Computed values

Cr3Fe in #10 | r²SCAN | V/N 12.3 A^3/atom
AlNbO4 in C2/m | r2SCAN shifted to the HSE06 gap | static index of refraction (electronic only) 1.98 | electronic contribution to the dielectric constant 3.91 | real part of the complex refractive index at 589 nm 2.02 | static electronic birefringence 0.103 | Δn at 589 nm 0.110 | Abbe coefficient 33
Se4TiV in #12 | r2SCAN+rVV10 | mean Bader basin volume V_Bader of Ti 9.4 Å3 | mean Bader basin volume V_Bader of V 9.9 Å3 | mean Bader basin volume V_Bader of Se 27.0 Å3
MnPt6Cu in P4/mmm | r²SCAN | density of states at the Fermi level with spin-orbit coupling 0.84 per eV per atom | atomization energy per atom with SOC 5.06 eV atom⁻¹